Simulation summary

r²SCAN gives rhombohedral cadmium metastannate (CdSnO3) [R32] ((0001) plane strained biaxially by -3%) a lowest zone-center optical phonon frequency (negative if imaginary) of 88.09 cm-1.
PBE+SOC predicts that TaNi3Cu3Ga [Pmmm] (-2.4% uniaxial strain along [100]) has a calculated band-gap energy of 0.0 eV.
LDA gives CuAu-ordered In0.5Ga0.5P [P-4m2] ((001) plane strained biaxially by -2%) a calculated minimum direct energy gap of 1.016 eV. In experiments on unstrained In0.5Ga0.5P (alloy, F-43m), the band gap is 1.9 eV (298 K, direct, disordered, lattice-matched to GaAs, spectroscopic ellipsometry).
PBE predicts that rhombohedral BiRuO3 [R3c] ((0001) plane strained biaxially by +0.8%) has a volume of 12 Å3/atom.
PET-OMat-S (machine-learned potential) gives rhombohedral ordered Sc0.8Al0.2N [R-3m] a volume of 11 Å3/atom.
BLYP predicts that Pb2ZrSnO6 [P4mm] (remark: doubtful) has an orientationally averaged effective hole mass (harmonic average) of 1.521 m_e.
r²SCAN predicts that tetragonal Ba2ZrSnO6 [P4/mmm] (remark: doubtful) has an orientationally averaged effective hole mass (harmonic average) of 1.406 m_e.
rev-vdW-DF2 gives rhombohedral TiSiCSn [R3m] an electronic DOS in a window of about ±0.2 eV centered on the Fermi energy of 0.703 states/eV per atom, an average Fermi velocity of 2.333 10⁵ m/s, a near-E_F spin polarization of 7.38 % and a largest on-site spin moment of 0.069 μ_B.
HSEsol predicts that a 2D sheet of HfZrSn2Te8 has a calculated band-gap energy of 0.0 eV.
HSE06@PBE gives Ge5SiN8 [R-3m] (-2% biaxial strain in the (10-10) plane) a calculated band-gap energy of 3.4 eV.
PBE+U predicts that orthorhombic FeNiSiO4 [Pnma] has an enthalpy of formation of -2.2 eV atom⁻¹.
MACE-MPA-0+D3(BJ) (machine-learned potential) predicts that Al4Se3S [P3m1] (+1.6% biaxial strain in the (0001) plane) has an elastic strain energy of 4.065 meV per atom and an average in-plane normal stress (+ tensile, − compressive) of 1.600 GPa.
rev-vdW-DF2 predicts that hexagonal InGaO3 [P63/mmc] (3 GPa) has a calculated minimum direct energy gap of 1.859 eV. Experiment gives InGaO3 (β-Ga2O3 type, C2/m) at ambient pressure a band gap of 3.3 eV (approximate).
r²SCAN gives monoclinic HfV2TiSi8 [Cm] a volume of 14 Å3/atom.
PW91 gives tetragonal In2Sc5N7 [I-4m2] an enthalpy of formation of -1.4 eV atom⁻¹.
PBEsol predicts that Pb2MnS3 [C2/m] (+1.6% biaxial strain in the (100) plane) has a maximum first-shell bond length around sulfur of 2.969 Å and a lattice strain perpendicular to the (100) planes of -1.839 %.